When the reaction [C2H6N]* + AlMe3 → Me* + [C2H6N]AlMe2 (AlMe3 = trimethylaluminium) at a full inhibitor layer of bis(dimethylamino)dimethylsilane (bound by SiMe2(NMe2)2 → SiC4H12N* + C2H6N*; 1.3 per nm²) on bare W(110) (1.48 nm² cell, gas at 10 Pa) is calculated with transition-state theory on r2SCAN+rVV10 (remark: not checked against measurements; from a constrained structure, not a true saddle; with estimated vibrations), the log10(r_net / s⁻¹) per site at 150 °C, competing reactions neglected is 4.4, the log10(r_net / s⁻¹) per site at 250 °C, competing reactions neglected is 4.4 and the log10(r_net / s⁻¹) per site at 350 °C, competing reactions neglected is 4.3.
When the reaction [C5H14NSi]* + Ru(acac)2(CO)2 → acac* + [C5H14NSi]Ru(acac)(CO)2* (Ru(acac)2(CO)2 = bis(acetylacetonato)dicarbonylruthenium) at a full inhibitor layer of (dimethylamino)trimethylsilane (bound by SiMe3(NMe2) → SiC5H14N* + ½ H2; 1.9 per nm²) on clean (0001) surface of ruthenium (1.57 nm² cell, gas at 10 Pa) is calculated with transition-state theory on optB88-vdW//r2SCAN+rVV10 (remark: not checked against measurements; from a constrained structure, not a true saddle; the final products' energy is unknown; with estimated vibrations), the log10(r_net / s⁻¹) per site at 150 °C, competing reactions neglected is -40.4, the log10(r_net / s⁻¹) per site at 250 °C, competing reactions neglected is -33.3 and the log10(r_net / s⁻¹) per site at 350 °C, competing reactions neglected is -28.5.
When the dissociation step *CCHCHCHCCC → *CCHCHCHC + *C2 on the (110) facet of CoAl terminated by both Al and Co is calculated with harmonic transition-state theory on rev-vdW-DF2 (remark: this method missed its lab check on barriers; the program warned about an electronic state), the log10(k_rev/s⁻¹) at 300 °C, per site at unit coverages is 3.5.
When an In atom (bonded to 6 O; 3.68 Å from the defect) at interstitial H (charge -1; as a hydroxyl; nearest metals Zn at 2.4 Å, Zn at 2.5 Å, Ga at 2.5 Å, Ga at 2.5 Å and In at 2.8 Å) in a-InGaZnO4 is calculated with LAK on r2SCAN geometries (remark: such values missed their lab check, which had only other elements; a learned potential made the glass; metals trap two of the electrons, and in HSE06 such forms are almost never as stable as charge +1), the ¹¹⁵In quadrupolar coupling constant C_Q is -84 MHz.
We ran RPBE//rev-vdW-DF2 on the reaction C6H6* → cyclo[CCHCHCHCHCH]* + H* on Si-terminated C49-TiSi2(021) (axes a < c < b) (remark: the reactant is unbound in this method, so this means little) and found that its Ea from the adsorbed reactant is 1.47 eV.
We ran r2SCAN+rVV10 on a short-circuited Pt(001)/PbTiO3(001)/Pt(001) capacitor with a tetragonal P4mm film (17 cation planes thick, ending in TiO2, fcc Pt strained to fit the film, abrupt single-domain model, with Zr in place of all the outermost cations at its top interface, polarized toward the top interface, at the interface that the polarization points away from) (remark: not checked against measurements) and found that its areal density of O(film)–Pt(electrode) contacts is 13.3 per nm², its shortest O(film)–Pt(electrode) distance is 2.05 Å, its interatomic distance averaged over O(film)···Pt(electrode) contacts is 2.05 Å, its areal density of Ti(film)–Pt(electrode) contacts is 26.6 per nm², its shortest Ti(film)–Pt(electrode) distance is 3.07 Å and its interatomic distance averaged over Ti(film)···Pt(electrode) contacts is 3.07 Å.
When the band of the Ge-H stretch of GeH2 bonded to two Si (the lower in wavenumber of 2 such; one mode per cell) at the reacting site before the step Cl* + H* → HCl(g) (with one atom from each of two neighbouring top atoms that aren't dimerised (SiH-Cl and GeH-H); each site atom also has an outer H) on Si (001) (2×1 phase, H-capped elsewhere) (2.4 nm² cell) is calculated with rev-vdW-DF2, the harmonic frequency is 2003 cm⁻¹.
When the barium titanium oxide BaTiO3 (P4mm) (tetragonal perovskite structure, in tension along [001], other stresses relaxed) is calculated with r²SCAN (remark: in r2SCAN the structure is unstable, or nearly so, even before it's strained), the strain energy at 9.4% tensile strain is 17.5 meV/atom, the strain energy at 10% tensile strain is 19.2 meV/atom, the strain energy at 10.6% tensile strain is 21.0 meV/atom, the strain energy at 11.2% tensile strain is 22.8 meV/atom and the strain energy at 11.9% tensile strain is 24.6 meV/atom.
We ran LAK on r2SCAN geometries on the 18 In atoms in In-Ga-Zn oxide (amorphous, 1:1:2 metal atomic ratio) (defect-free, quenched sample 3) (remark: such values missed their lab check, which had only other elements; a learned potential made the glass) and found that its overall mean magnitude of the ¹¹⁵In NMR quadrupolar coupling C_Q is 203 MHz, its site-averaged magnitude of the ¹¹⁵In NMR quadrupolar coupling C_Q (11 sites with 5 O in the first coordination shell) is 214 MHz and its site-averaged magnitude of the ¹¹⁵In NMR quadrupolar coupling C_Q (6 sites with 6 O in the first coordination shell) is 192 MHz.
We ran HSE06 on r2SCAN+rVV10 geometries on a slab model of the monoclinic HfO2 (100) surface (P21/c, free-standing, 6 cation layers) (with 2 NH3 taken up on each face per 27 Å² cell) (remark: not checked against measurements; sensitive to the arrangement of H; the k-mesh can miss a band edge) and found that its EA (bulk band edge, mean of both faces) is -0.56 eV.
We ran harmonic transition-state theory on optB88-vdW//rev-vdW-DF2 on the reaction Mo(OH)* → MoO* + H* on Mo(111) (remark: the same calculation in rev-vdW-DF2 missed its lab check on barriers) and found that its log10 of the forward rate constant in s⁻¹ at 200 °C is 3.4, its log10 of the forward rate constant in s⁻¹ at 300 °C is 5.1, its log10 of the forward rate constant in s⁻¹ at 400 °C is 6.3 and its log10(k_rev/s⁻¹) at 300 °C, per site at unit coverages is -0.2.
When a regular Si–O bond near the a-SiO2/a-InGaZnO4 interface (model 2) (2.1 Å into the amorphous SiO2 from interface 1, total charge 0, reaction: Si-O + a free H atom → Si• + H-O) is calculated with RPBE (remark: one path at one site in one model; an end point may not be fully relaxed; a higher saddle may be missing; more than one step, with one saddle converged; not checked against measurements), the activation energy of the forward reaction is 0.70 eV.
We ran HSE on Rh incorporated on the Si sublattice (Rh_Si) in beta-Si3N4 and found that its emission linewidth at 300 K for hole capture by the -2 charge state is 0.65 eV.
When a vacancy of Ge next to a vacancy of Si in zinc-blende SiGe (F-43m) (an ordered alloy, charge -1, spin 1/2, about C1 symmetry, nucleus: Si with 4 Ge at 2.39 to 2.42 Å, 2.39 Å from the atom with the most spin) is calculated with HSE (remark: the ground state is unsure; sensitive to the k-mesh), the local spin population from Voronoi analysis is 0.045 electrons, the s-orbital spin population in the atom's PAW sphere is 0.002 electrons, the PAW-sphere p spin population of the atom is 0.011 electrons and the atomic d spin population ρd (PAW sphere) is 0.003 electrons.
We ran HSE06 on r2SCAN geometries on an In atom (bonded to 6 O; to 5 O without the defect; 3.45 Å from the defect) at an O vacancy (charge +2; the missing O was bonded to 3 In; nearest metals In at 2.1 Å, In at 2.3 Å, In at 2.5 Å, In at 2.9 Å and In at 3.4 Å) in In-Ga-Zn oxide (amorphous, 10:1:1 metal atomic ratio) (remark: such values missed their lab check, which had only other elements; a learned potential made the glass) and found that its ¹¹⁵In quadrupolar coupling constant C_Q is -349 MHz.
When the transition state of the gas-phase oxidative addition Ni(CO)3 + Si2H6 → Ni(SiH3)2(CO)3 (singlet path) is calculated with ωB97X-D3(BJ), the d(Si–Si) of the breaking bond is 2.36 Å, the breaking-bond Si-Si bond order (Mayer) is 0.87, the Ni-Si distance (shorter forming bond) is 2.71 Å, the Ni-Si Mayer bond order (shorter forming bond) is 0.21, the Ni-Si distance (longer forming bond) is 2.80 Å and the Ni-Si Mayer bond order (longer forming bond) is 0.19.
We ran harmonic transition-state theory on optB88-vdW//rev-vdW-DF2 on the dissociation of Ta(cyclo[CCHCHCHCH])* into Ta* and cyclo[CCHCHCHCH]* on the Al-terminated Al3Ta(110) surface (remark: the same calculation in rev-vdW-DF2 missed its lab check on barriers; only an estimate, as no saddle converged) and found that its log10 of the forward rate constant in s⁻¹ at 200 °C is -12.4, its log10 of the forward rate constant in s⁻¹ at 300 °C is -7.9, its log10 of the forward rate constant in s⁻¹ at 400 °C is -4.7 and its log10(k_rev/s⁻¹) at 300 °C, per site at unit coverages is 9.6.
When an O atom (bonded to 2 In and 1 Ga; 2.73 Å from the defect) at an O vacancy holding one H (charge +1; as H on metal; the missing O was bonded to 1 In and 2 Ga; nearest metals Ga at 2.1 Å, Ga at 2.5 Å, In at 3.1 Å, Ga at 3.2 Å and Ga at 3.6 Å) in amorphous In-Ga oxide (In:Ga = 2:1) is calculated with HSE06 on r2SCAN geometries (remark: such values missed their lab check; a learned potential made the glass), the oxygen-17 quadrupolar coupling C_Q is 5.27 MHz.
We ran PBE0-D3(BJ)//ωB97X-D3(BJ) on the gas-phase dissociative ionization e⁻ + GeH3(CF3) → GeH3⁺ + CF3 + 2 e⁻ (remark: not checked against measurements) and found that its 0 K thermochemical threshold energy is 11.12 eV.
When the gas-phase dissociative electron attachment e⁻ + HN3 → NNN + H⁻ (parent molecule: hydrazoic acid) is calculated with CCSD(T)//ωB97X-D3(BJ) (remark: not checked against measurements), the 0 K thermochemical threshold energy is 3.08 eV.
We ran rev-vdW-DF2//r2SCAN+rVV10 on the reaction O-H* + Hf(NO3)4 → O-Hf(NO3)3* + HNO3 on a-MoO3 with 4.1 OH/nm² (Mo native oxide model) (1.46 nm² cell) (remark: r2SCAN+rVV10 missed its lab check on barriers; one patch of a glass that a learned potential made) and found that its activation energy from the adsorbed state is 0.44 eV and its ETS relative to the separated reactants is -0.53 eV.
When the reaction [C4H12NSi]* + Mo(PhEt)2 → [C4H12NSi]Mo(PhEt)* + PhEt (Mo(PhEt)2 = bis(ethylbenzene)molybdenum) at a full inhibitor layer of bis(dimethylamino)dimethylsilane (bound by SiMe2(NMe2)2 + H* → SiC4H12N* + C2H7N; 2.1 per nm²) on a-SiO2 (4.1 OH/nm²) (1.45 nm² cell, gas at 10 Pa) is calculated with transition-state theory on rev-vdW-DF2//r2SCAN+rVV10 (remark: not checked against measurements; from a constrained structure, not a true saddle; one patch of a glass that a learned potential made; the slab has a lower form; with estimated vibrations), the log10(r_net / s⁻¹) per site at 150 °C, competing reactions neglected is -20.5, the log10(r_net / s⁻¹) per site at 250 °C, competing reactions neglected is -16.5 and the log10(r_net / s⁻¹) per site at 350 °C, competing reactions neglected is -13.9.
We ran PBEsol ΔSCF on r2SCAN+rVV10 geometries on a surface Ti atom (bonded to 5 O, and to O of the adsorbate; 1.6 Å below the adsorbate-free surface's top heavy atom) beside intact adsorbed iPrOH on hydroxylated anatase TiO2(001) at a terminal OH coverage of 4.7 nm⁻² (coverage 0.78 per nm²) (remark: the real surface's full reconstruction is left out; less sure for a transition metal in a compound) and found that its ΔBE(Ti 2p3/2) vs. the substrate peak is 0.02 eV.
We ran dielectric-dependent range-separated hybrid r2SCAN on Zr-substitutional Mo in freestanding ML 1T-ZrSe2 (remark: the defect holds the carrier little better than the perfect sheet does; such values missed their lab check) and found that its (2+/+) thermodynamic transition level above the valence band edge is -0.07 eV, its (2+/+) thermodynamic transition level below the conduction band edge is 1.89 eV and its vacuum-aligned ε(+2/+1) is -6.57 eV.
When N on O's site in amorphous In-Ga-Zn oxide (In:Ga:Zn = 2:1:2) (mean over sites) is calculated with HISS (remark: a learned potential made the glass; not checked against measurements, and a related check on crystals missed), the (+/-) thermodynamic transition level below the conduction band edge is 1.05 eV and the (+/-) thermodynamic transition level above the valence band edge is 2.17 eV.
When Fe incorporated on the Mo sublattice (Fe_Mo) in 3R-MoS2 is calculated with HSE, the nearest-neighbour Fe–S distance, charge state 0 is 2.42 Å, the off-center distance of the Fe dopant, charge state 0 is 0.01 Å, the nearest-neighbour Fe–S distance, charge state -1 is 2.42 Å, the off-center distance of the Fe dopant, charge state -1 is 0.06 Å, the nearest-neighbour Fe–S distance, charge state -3 is 2.41 Å and the off-center distance of the Fe dopant, charge state -3 is 0.01 Å.
We ran r2SCAN-D4/SMD//B3LYP-D4 on the aqueous cleavage of the Si-O bond of Si(CH3)3-OSi(OH)3 (a cluster model of a silylated oxide or low-k film) by F⁻ with NH4⁺ (3 further explicit waters, etchant at 1 mol/L, its parts already together, associative path) (remark: this method missed its lab check) and found that its Gibbs energy of activation at 25 °C taken as the largest increase from the reactants or any preceding minimum is 85.9 kJ/mol and its common logarithm of the transition-state theory (TST) rate per bond per second with 1 molar pre-associated etchant at 25 °C is -2.3.
When a single gas-phase pair of neutral Li and Mg atoms (lowest electronic state found, spin-unrestricted) is calculated with scalar-relativistic r2SCAN, the mean-square total spin ⟨S²⟩ at a distance of 0.6 Å is 0.78, the mean-square total spin ⟨S²⟩ at a distance of 0.7 Å is 0.79, the mean-square total spin ⟨S²⟩ at a distance of 0.8 Å is 0.80, the mean-square total spin ⟨S²⟩ at a distance of 0.9 Å is 0.81, the mean-square total spin ⟨S²⟩ at a distance of 1 Å is 0.81 and the mean-square total spin ⟨S²⟩ at a distance of 1.1 Å is 0.81.
We ran ωB97M-V//ωB97X-D3(BJ) on the gas-phase ion-pair formation e⁻ + SnF4(AsH3) → SnF4⁻ + AsH3⁺ + e⁻ (remark: not checked against measurements) and found that its 0 K thermochemical threshold energy is 7.65 eV.
When the tantalum arsenide Ta5As4 (I4/m) (r2SCAN structure) is calculated with GGA-PBEsol, the areal ballistic conductance for transport normal to the (001) plane is 0.332 ×10¹⁵ S/m², the areal ballistic conductance for transport normal to the (100) plane is 0.217 ×10¹⁵ S/m², the areal ballistic conductance for transport normal to the (110) plane is 0.215 ×10¹⁵ S/m², the areal ballistic conductance for transport normal to the (101) plane is 0.322 ×10¹⁵ S/m² and the areal ballistic conductance for transport normal to the (111) plane is 0.313 ×10¹⁵ S/m².
We ran ωB97M-V without VV10//ωB97X-D3(BJ) on gaseous SiF2(OH)2 (name: difluorodihydroxysilane) (remark: not checked against measurements) and found that its mean static electronic polarizability volume α′ is 4.61 Å^3.
When gaseous SiMe3(OPh)⁺ (doublet, cation of: trimethyl(phenoxy)silane) is calculated with ωB97X-D3(BJ), the ZPVE is 5.640 eV.